First-principles data

* MgSn₂O₃ (magnesium tin oxide) (C2/m), -1% (001) biaxial strain: DSH computed band-gap energy 2.6 eV
* Sc₃BiN (scandium bismuth nitride) (Pm3̄m), same cell size and shape as Sc₃InN: LDA+SOC computed band-gap energy 0.0 eV
* D019 Fe₃Ga (P6₃/mmc), ↑↑ spin arrangement: DFT (PBEsol) computed band-gap energy 0.0 eV
* intermetallic Y₃Zn₂Ga (P3̄m1), +2.4% (0001) biaxial strain: rev-vdW-DF2 computed band-gap energy 0.0 eV